Computed values

Formula, Case, Functional, Remark, Magnetic moment of the Mn solute [μB]
Mn at the Si site of the Σ9 (221) symmetric tilt grain boundary about [1-10] in fluorite CoSi2, 0.79 solute atoms/nm², PBEsol, the functionals differ on the solute's moment, 0.96